Computed values

WMoTe4 (P-6m2) (periodic 1/1 multilayer) was studied in r2SCAN+rVV10, where its largest normal-mode wavenumber at the simulation cell's Brillouin-zone center equals 291.6 cm-1.